DFT results

Formula  Case  Theory  Remark  ΔΔE_ads vs. clean surface (positive = weaker binding) [eV]
SiCl4 adsorbed on Si-terminated tetragonal MoSi2(112) precovered with 3.6 (Cp) per nm²  1.65 nm² cell  rev-vdW-DF2  this method missed its lab check on clean surfaces; the search may have missed a lower arrangement of the layer; the clean surface's cell may differ in width  0.04
NH2NH adsorbed on (321)-oriented Mo precovered with ethylbenzene at 1.2 × 10¹⁴ molecules/cm²  1.67 nm² cell, PhEt: ethylbenzene  RPBE//rev-vdW-DF2  the same calculation in rev-vdW-DF2 missed its lab check on clean surfaces; the clean surface's cell may differ in width  0.20
atomic H adsorbed on Ir(211) precovered with 1.6 (Cp) per nm²  1.82 nm² cell  RPBE//rev-vdW-DF2  the same calculation in rev-vdW-DF2 missed its lab check on clean surfaces; the clean surface's cell may differ in width  0.01
CH3CH2I on the Ru(0001) surface at a trimethylenemethane precoverage of 2.9 nm⁻²  1.02 nm² cell, tmm: trimethylenemethane  rev-vdW-DF2  this method missed its lab check on clean surfaces; it binds differently on the clean surface  1.08
MoI4 on N(CH3)2-covered, Si-terminated Mo3Si(110) (N(CH3)2 coverage 3.7 nm⁻²)  1.35 nm² cell  optB88-vdW//rev-vdW-DF2  the same calculation in rev-vdW-DF2 missed its lab check on clean surfaces; the layer rearranges into a higher form than its reference, and a lower one may exist; it may split as it lands; the search may have missed a lower arrangement of the layer  2.35
CH3O* on Rh(111) bearing 2.5 pre-adsorbed N,N′-dimethylacetamidinate (Me-amd) ligands per nm²  1.57 nm² cell, Me-amd: N,N'-dimethylacetamidinate  RPBE//rev-vdW-DF2  the same calculation in rev-vdW-DF2 missed its lab check on clean surfaces; the clean surface's cell may differ in width  0.33
atomic I adsorbed on Si-terminated CoSi2(111) precovered with 1.3 iPr-amd per nm²  1.49 nm² cell, iPr-amd: N,N'-diisopropylacetamidinate  optB88-vdW//rev-vdW-DF2  the same calculation in rev-vdW-DF2 missed its lab check on clean surfaces; the clean surface's cell may differ in width  -0.09
Si2H6 on NiSi(111), Ni/Si-terminated, precovered with EtCp at 1.9 nm⁻²  1.54 nm² cell  RPBE//rev-vdW-DF2  the same calculation in rev-vdW-DF2 missed its lab check on clean surfaces; an adsorbed state may be short-lived; the clean surface's cell may differ in width; it binds differently on the clean surface  -0.10
Al(C2H5)3 adsorbed on Al/Ni-terminated NiAl(110) precovered with 0.6 iPr-amd per nm²  1.64 nm² cell, iPr-amd: N,N'-diisopropylacetamidinate  r2SCAN+rVV10//rev-vdW-DF2  the same calculation in rev-vdW-DF2 missed its lab check on clean surfaces; the clean surface's cell may differ in width  -0.09
TiBr4 adsorbed on Al-terminated Al3Ti(110) precovered with 7.1 CH3 per nm²  1.4 nm² cell  r2SCAN+rVV10//rev-vdW-DF2  the same calculation in rev-vdW-DF2 missed its lab check on clean surfaces; an adsorbed state may be short-lived; may include the slab's own magnetism; the program warned about an electronic state; the layer has a lower arrangement that the search missed; the search may have missed a lower arrangement of the layer; the layer is metastable; it binds differently on the clean surface  2.02
Al(CH3)2 adsorbed on Al-terminated RuAl(100) precovered with 2.5 (EtCp) per nm²  1.61 nm² cell  optB88-vdW//rev-vdW-DF2  the same calculation in rev-vdW-DF2 missed its lab check on clean surfaces; the layer rearranges into a higher form than its reference, and a lower one may exist; an adsorbed state may be short-lived; the search may have missed a lower arrangement of the layer; the clean surface's cell may differ in width  0.52
WOF3 on the Si-terminated tetragonal WSi2(112) surface at an initial O coverage of 12.9 atoms/nm²  1.24 nm² cell  optB88-vdW//rev-vdW-DF2  the same calculation in rev-vdW-DF2 missed its lab check on clean surfaces; the surface itself rearranges; the layer rearranges into a higher form than its reference, and a lower one may exist; an adsorbed state may be short-lived; may include a further rebuilding of the surface  1.60
AlCl3 adsorbed on the Cl-precovered (6.6 nm⁻²), Al/Co-terminated CoAl(110) surface  0.91 nm² cell  optB88-vdW//rev-vdW-DF2  the same calculation in rev-vdW-DF2 missed its lab check on clean surfaces; the layer rearranges into a higher form than its reference, and a lower one may exist; an adsorbed state may be short-lived; it may split as it lands  0.98
atomic Si adsorbed on Si-terminated C54-TiSi2(111) precovered with 8.8 Si per nm²  1.82 nm² cell  optB88-vdW//rev-vdW-DF2  the same calculation in rev-vdW-DF2 missed its lab check on clean surfaces; the surface itself rearranges; the search may have missed a lower arrangement of the layer; the clean surface's cell may differ in width  -0.13
Si2H6 adsorbed on Si-terminated IrSi(011) (axes b < a < c) precovered with 2.5 CH2CHCH2 per nm²  1.57 nm² cell  r2SCAN+rVV10//rev-vdW-DF2  the same calculation in rev-vdW-DF2 missed its lab check on clean surfaces; it may split as it lands; an adsorbed state may be short-lived; it binds differently on the clean surface  0.16
Ti(N(CH3)2)2Cl2 adsorbed on Al-terminated γ-TiAl(110) precovered with 5.8 C2H5 per nm²  1.37 nm² cell  optB88-vdW//rev-vdW-DF2  the same calculation in rev-vdW-DF2 missed its lab check on clean surfaces; the surface itself rearranges; may include a further rebuilding of the surface; it binds differently on the clean surface  1.60